Calculated properties

Within GGA-PBEsol, NbW [Cmmm, #65] (remark: doubtful) is found to have a ΔE vs. Fd-3m order of 13.37 meV per atom.